Calculated properties

Q: What does HSE06 give for interstitial H near the interface of Al2O3 on Al0.25Ga0.75N(0001) (2.4 Å into the amorphous Al2O3 from interface 1, the Ga face, (0001), of Al0.25Ga0.75N against Al2O3, bonded to 1 O at charge +1, bonded to 3 Al at charge -1) (remark: one site in one model; one charge is only metastable; its depth differs with its charge; this method missed its lab check; includes rebonding)?
A: The defect transition level above the valence band of Al0.25Ga0.75N for charge 0 → +1, without lattice relaxation after the transition is -0.12 eV, the relaxation energy after the vertical transition from charge 0 to +1 is 4.85 eV and the mass-weighted displacement ΔQ between charge states +1 and 0 is 3.7 amu^½ Å.

Q: What does PBEsol ΔSCF on r2SCAN+rVV10 geometries give for a C atom (bonded to 2 C and S, and to Mo of the surface) of intact adsorbed PhSH on bare Mo(110) (coverage 0.89 per nm²) (remark: not checked against measurements; at best metastable, as a reacted form is lower)?
A: The core-level C 1s binding-energy shift (relative to C bonded to 2 C and S in gaseous PhSH, after adding the adsorbate-free surface's work function) is -1.63 eV.

Q: What does transition-state theory on rev-vdW-DF2//r2SCAN+rVV10 give for the etch step (*Si)SiCl3 → *SiCl + SiCl2(g) (SiCl2 leaving; once the site has reacted with 2 Cl2) on Si(100)-(2×1), with one Cl on each dimer atom (1.18 nm² cell) (remark: r2SCAN+rVV10 missed its lab check on barriers; includes the strain of a crowded layer)?
A: The log10 of the barrier-crossing rate constant in s⁻¹ at 25 °C is 1.0, the log10 of the barrier-crossing rate constant in s⁻¹ at 250 °C is 6.2 and the log10 of the barrier-crossing rate constant in s⁻¹ at 600 °C is 8.9.

Task: estimate the LAK on r2SCAN geometries result for an O atom (bonded to 1 In, 1 Ga and 2 Zn; 2.66 Å from the defect) at interstitial H (charge +1; as a hydroxyl; nearest metals In at 2.5 Å, Ga at 2.5 Å, Zn at 2.5 Å, In at 2.5 Å and In at 3.0 Å) in InGaZnO4 with an amorphous structure (remark: such values missed their lab check; a learned potential made the glass).
Answer: ¹⁷O quadrupolar coupling constant C_Q -2.01 MHz

Task: estimate the PBEsol result for Ruddlesden-Popper Ba4Sn3O10 (stress-free, space group I4/mmm, the ideal Ruddlesden-Popper cell's axes a ≤ b, single domain at 0 K and fixed strain) (remark: not checked against measurements).
Answer: large-signal permittivity along b over ±1 MV/cm 22.2, b-axis polarization induced by an electric field of 1 MV/cm 1.88 μC/cm2 and energy storage density at 1 MV/cm along b 0.94 J/cm³

Q: What does optB88-vdW//rev-vdW-DF2 give for the reaction RuH2* → RuH* + H* on Al-terminated RuAl(100) (remark: the same calculation in rev-vdW-DF2 missed its lab check)?
A: The activation barrier relative to the adsorbed reactant is 1.17 eV.

Task: estimate the r2SCAN result for substitutional Al on the Pt sublattice paired with a single Pt vacancy in Al2 Pt1 [Fm-3m, #225] (remark: not checked against measurements).
Answer: E_bind for Pt vacancy and Al on Pt's site (isolated defects minus complex) -0.07 eV

Q: What does RPBE on r2SCAN geometries give for substitutional copper on an zirconium site in a-Ni50Zr50 (mean over sites) (remark: not checked against measurements; a learned potential made the glass; only 2 sites gave a value)?
A: The substitutional formation energy referenced to bulk Cu and bulk Zr is 0.36 eV.

Task: estimate the PBE0-D3(BJ)//ωB97X-D3(BJ) result for the gas-phase ion-pair formation e⁻ + MoO(NMe2)2 → MoO(NMe2)⁺ + NMe2⁻ + e⁻ (remark: not checked against measurements).
Answer: reaction threshold energy from thermochemistry at 0 K 9.85 eV

Q: What does PBEsol ΔSCF on r2SCAN geometries give for a pair made of an O vacancy and a Mg vacancy in Mg1 O1 [Fm-3m, #225] (charge 0, atom: Mg with 5 O at 1.96 to 2.06 Å, 2.3 Å from the defect) (remark: such values missed their lab check, which had only other elements; the frozen core may make Mg's shifts 10 to 20% too large)?
A: The EB(Mg 2p) − EB(Mg 2p, perfect crystal) is 0.44 eV.

Task: estimate the RPBE//r2SCAN+rVV10 result for the ligand transfer F* + SiHCl(CH3)2 → Cl* + SiHF(CH3)2, which hands Cl to a top Zr atom (originally bonded to 5 F and 3 O) on fluorinated (-111)-oriented slab of monoclinic ZrO2 with 18.0 × 10¹⁴ fluorine atoms per cm² (1.33 nm² cell) (remark: not checked against measurements; the starting site has a lower form; the surface is metastable, as it has a lower form).
Answer: adsorption energy of the reactant in the initial state, negative when bound 0.42 eV and energy of the adsorbed product state with respect to the separated reactants 1.82 eV

Task: estimate the DD-RSH-CAM result for a Si atom occupying an O lattice site in rutile GeO2 [P42/mnm, #136].
Answer: closest silicon–oxygen distance, charge state +4 1.71 Å, Si displacement from the ideal lattice site, charge state +4 1.48 Å, closest silicon–oxygen distance, charge state +2 1.75 Å, Si displacement from the ideal lattice site, charge state +2 1.40 Å, closest silicon–oxygen distance, charge state 0 1.81 Å and Si displacement from the ideal lattice site, charge state 0 1.18 Å

Task: estimate the r2SCAN on HSE06 geometries result for a N vacancy in c-BN (charge +2, spin 1/2, about Td symmetry, nucleus: N with 4 B at 1.54 to 1.57 Å, 3.78 Å from the atom with the most spin, mean of 12 alike) (remark: in a test radical the isotropic part was over 25% off the all-electron value).
Answer: ¹⁴N Fermi contact hyperfine constant 1.14 MHz and nitrogen-14 anisotropic hyperfine parameter (A∥ − a)/2 0.16 MHz

Q: What does scalar-relativistic r2SCAN give for a neutral Mg atom interacting with a neutral Br atom in vacuum (lowest electronic state found, positive if the Br end is positive)?
A: The net electric dipole at a pair distance of 0.2 Å is -0.38 D, the net electric dipole at a pair distance of 0.25 Å is -0.21 D, the net electric dipole at a pair distance of 0.3 Å is 1.91 D, the net electric dipole at a pair distance of 0.35 Å is 2.11 D, the net electric dipole at a pair distance of 0.4 Å is 2.53 D and the net electric dipole at a pair distance of 0.45 Å is 2.88 D.

Q: What does RPBE//r2SCAN+rVV10 give for the etch step (*C)2SiH2 + H(g) → (*C)SiH3 + *C• (H• breaking the Si-C back bond, from the Si side; once the site has reacted with 1 H2) on H-covered 4H-SiC(0001) with one adatom bound to each topmost Si (0.98 nm² cell) (remark: r2SCAN+rVV10 missed its lab check on barriers; a lower path may exist; on the hexagonally stacked one of this polytype's two terraces; other bonds change too; semilocal DFT tends to lower or remove radicals' barriers)?
A: The activation energy of the reverse reaction is 0.45 eV.

Q: What does ωB97M-V//r2SCAN+rVV10 give for the reaction O-H* + hexyne → O-(hexyne·H)* (hexyne = 3-hexyne) on a-SiO2 slab with 4.1 surface OH per nm² (1.45 nm² cell) (remark: r2SCAN+rVV10 missed its lab check on barriers; one patch of a glass that a learned potential made; the slab has a lower form)?
A: The Ea from the adsorbed state is 1.88 eV and the TS energy relative to separated reactants is 1.02 eV.

Task: estimate the transition-state theory with Eckart tunneling on PW6B95-D3(BJ)//ωB97X-D3(BJ) result for the gas-phase ligand exchange BCl3 + Al(C2H5)3 → BCl2CH2CH3 + Al(C2H5)2Cl (remark: not checked against measurements; overstated, as the saddle lies below the reactants).
Answer: log10 of the high-pressure-limit rate constant (cm³ molecule⁻¹ s⁻¹) at 100 °C -14.9, log10 of the high-pressure-limit rate constant (cm³ molecule⁻¹ s⁻¹) at 200 °C -14.9, log10 of the high-pressure-limit rate constant (cm³ molecule⁻¹ s⁻¹) at 300 °C -14.9 and log10 of the high-pressure-limit rate constant (cm³ molecule⁻¹ s⁻¹) at 400 °C -14.9

Q: What does rev-vdW-DF2 give for Cp adsorbates on NiSi2(111) with Si termination (1.15 nm² cell)?
A: The eΦ at an adsorbate coverage of 3.5 per nm² is 4.23 eV, the average Bader charge per adsorbate at a coverage of 3.5 nm⁻² is -1.07 e, the eΦ at an adsorbate coverage of 4.3 per nm² is 4.15 eV, the average Bader charge per adsorbate at a coverage of 4.3 nm⁻² is -0.73 e, the eΦ at an adsorbate coverage of 5.2 per nm² is 4.29 eV and the average Bader charge per adsorbate at a coverage of 5.2 nm⁻² is -0.59 e.

Task: estimate the r2SCAN+rVV10 result for rs-AlN with 16.7 cation% Lu (stress-free, one quasi-random Al40Lu8N48 cell) (remark: not checked against measurements).
Answer: a 4.188 Å

Q: What does DD-r2SCAN give for a N atom occupying an O lattice site in monoclinic Ga2O3 (on the O site with 3 Ga neighbours at a mean 1.91 Å, net spin 1 μB at charge +2 and 0 μB at charge +1, in a metastable form at charge +1) (remark: such values missed their lab check)?
A: The PL FWHM (0 K, electron capture, initial charge +2) is 0.52 eV.

Q: What does r2SCAN+rVV10 give for the reaction HF(g) → HF(surface, split or whole) on initially bare α-Al2O3(0001), after adsorbing 0.7 HF per nm² (1.37 nm² cell) (remark: not checked against measurements)?
A: The mean reaction energy between zero coverage and this coverage is -2.45 eV.

Task: estimate the r2SCAN result for O-deficient antipolar orthorhombic (Pbca) Hf0.5Zr0.5O2 with 1.56% of the O sites vacant, uncompensated (clamped to the polar phase's (001) plane at -2% biaxial strain, in its own lowest orientation, one quasi-random Hf16Zr16O63 cell) (remark: not checked against measurements).
Answer: ΔE vs. polar Pca21 film -42.0 meV per formula unit

Q: What does PBEsol on HSE06 geometries give for an As atom occupying an O lattice site in wurtzite ZnO (charge 0, spin 1/2, about Cs symmetry, nucleus: Zn with 3 O at 1.95 to 1.97 Å and 1 As at 2.33 Å, 2.33 Å from the atom with the most spin, mean of 2 alike) (remark: the isotropic part lacks core polarization)?
A: The isotropic hyperfine coupling constant of ⁶⁷Zn is 9.57 MHz and the ⁶⁷Zn dipolar hyperfine coupling T (A∥ = a_iso + 2T) is 4.55 MHz.

Task: estimate the HSE06 result for a C interstitial defect in zinc-blende GaAs [F-43m, #216] (charge +1, spin 1/2, about C2v symmetry, nucleus: Ga with 1 C at 1.90 Å and 2 As at 2.36 Å, 1.9 Å from the atom with the most spin).
Answer: spin density integrated over the atom's Voronoi cell -0.005 electrons, s contribution to the site's PAW-sphere spin magnetisation -0.008 electrons, l = 1 component of the spin population in the atom's PAW sphere -0.018 electrons and d-orbital spin population in the atom's PAW sphere 0.027 electrons